Computed values

mBEEF predicts that Ag2CdZrS4 (space group I-42m, tetragonal) (-1.5% biaxial strain in the (100) plane) has an energy relative to the unstrained cell of 1.645 meV/atom and a mean in-plane stress, positive in tension of -0.617 GPa.
SCAN+rVV10 gives B3N2P (space group Imm2) (-0.5% biaxial strain in the (100) plane) an energy relative to the unstrained cell of 1.016 meV/atom and a mean in-plane stress, positive in tension of -3.898 GPa.
DFT-LDA predicts that Cs4TlCl5 (space group I4) (+2.4% uniaxial strain along [100]) has an energy relative to the unstrained cell of 1.650 meV/atom and a uniaxial stress, positive in tension of 0.611 GPa.
r²SCAN predicts that BeZn3Te4 (space group P-4m2, tetragonal) (-1.2% biaxial strain in the (100) plane) has an energy relative to the unstrained cell of 2.624 meV/atom and a mean in-plane stress, positive in tension of -1.308 GPa.
PET-OMat-S (machine-learned potential) predicts that zircon-type LuPO4 (space group I41/amd) (+3% uniaxial strain along [001]) has an energy relative to the unstrained cell of 9.025 meV/atom and a uniaxial stress, positive in tension of 7.985 GPa.
GGA-PBEsol gives Ba4As2HBr (space group R-3m, rhombohedral) (+1.5% biaxial strain in the (0001) plane) an energy relative to the unstrained cell of 1.401 meV/atom and a mean in-plane stress, positive in tension of 0.448 GPa.
r²SCAN predicts that wolframite-type MgMoO4 (-2.4% biaxial strain in the (001) plane) has an energy relative to the unstrained cell of 10.50 meV/atom and a mean in-plane stress, positive in tension of -6.708 GPa.
rev-vdW-DF2 gives Sr2TeBr2 (space group R-3m, rhombohedral) (+0.75% uniaxial strain along [0001]) an energy relative to the unstrained cell of 0.094 meV/atom and a uniaxial stress, positive in tension of 0.117 GPa.
GFN1-xTB (tight binding) gives rhombohedral BN (+3% uniaxial strain along [11-20]) an energy relative to the unstrained cell of 18.97 meV/atom and a uniaxial stress, positive in tension of 21.53 GPa.
r²SCAN gives MgAg2SnSe4 (space group P-42m, tetragonal) (-1.5% uniaxial strain along [001]) an energy relative to the unstrained cell of 0.495 meV/atom and a uniaxial stress, positive in tension of -0.388 GPa.
GFN1-xTB (tight binding) gives Be4CdTe5 (space group I-4m2) (+1.6% uniaxial strain along [001]) an energy relative to the unstrained cell of 1.582 meV/atom and a uniaxial stress, positive in tension of 1.352 GPa.
r²SCAN predicts that KAuSe2 (space group P4/mbm, tetragonal) (-2% biaxial strain in the (100) plane) has an energy relative to the unstrained cell of 4.787 meV/atom and a mean in-plane stress, positive in tension of -1.398 GPa.
HSE predicts that In3Al2Sb2As3 (space group R3m) (-2% uniaxial strain along [1-100]) has an energy relative to the unstrained cell of 3.179 meV/atom and a uniaxial stress, positive in tension of -1.697 GPa.
MACE-MPA-0 (machine-learned potential) predicts that Mg3Nb2O8 (space group C2/m, monoclinic) (-3% uniaxial strain along [001]) has an energy relative to the unstrained cell of 5.090 meV/atom and a uniaxial stress, positive in tension of -4.349 GPa.
MACE-MPA-0 (machine-learned potential) gives Ag2HgCl2Br2 (space group C2) (+1.12% shear strain between [001] and [010]) an energy relative to the unstrained cell of 0.076 meV/atom and a shear stress of 0.065 GPa.
HISS+SOC predicts that Pb3S2Se (space group C2/c, monoclinic) (-1.6% biaxial strain in the (001) plane) has an energy relative to the unstrained cell of 3.925 meV/atom and a mean in-plane stress, positive in tension of -1.453 GPa.
rigid-ion Morse (force field) gives Li2O (space group Fm-3m) (+4.5% uniaxial strain along [111], other dimensions held) an energy relative to the unstrained cell of 10.22 meV/atom and a uniaxial stress, positive in tension of 8.354 GPa.
PET-OMat-S (machine-learned potential) predicts that ordered CuGaSe0.5Te1.5 (space group C2, monoclinic) (-1.2% biaxial strain in the (001) plane) has an energy relative to the unstrained cell of 1.972 meV/atom and a mean in-plane stress, positive in tension of -0.988 GPa.
MACE-MPA-0 (machine-learned potential) predicts that ordered CdSn0.5Si0.5As2 (space group I-42m, tetragonal) (+1.2% uniaxial strain along [100]) has an energy relative to the unstrained cell of 0.367 meV/atom and a uniaxial stress, positive in tension of 0.370 GPa.
GGA-PBEsol predicts that Ca3SeC3 (space group P-6m2, hexagonal) (+2% biaxial strain in the (0001) plane, other dimensions held) has an energy relative to the unstrained cell of 7.425 meV/atom and a mean in-plane stress, positive in tension of 3.254 GPa.
r2SCAN-L gives SrOs2O6 (space group P-31m, trigonal) (+1.5% biaxial strain in the (0001) plane, other dimensions held) an energy relative to the unstrained cell of 5.903 meV/atom and a mean in-plane stress, positive in tension of 5.045 GPa.
MACE-MPA-0 (machine-learned potential) predicts that Y2ZnIn (space group P4/mmm, tetragonal) (+1.2% uniaxial strain along [001]) has an energy relative to the unstrained cell of 0.421 meV/atom and a uniaxial stress, positive in tension of 0.445 GPa.
PET-MAD-S 1.6 (machine-learned potential) predicts that GeSiN2O (space group Cm) (+1.5% biaxial strain in the (001) plane) has an energy relative to the unstrained cell of 4.804 meV/atom and a mean in-plane stress, positive in tension of 4.004 GPa.
PET-OMAD-S (machine-learned potential) predicts that ordered CuAlSe0.5S1.5 (space group C2, monoclinic) (-1% uniaxial strain along [010]) has an energy relative to the unstrained cell of 0.316 meV/atom and a uniaxial stress, positive in tension of -0.527 GPa.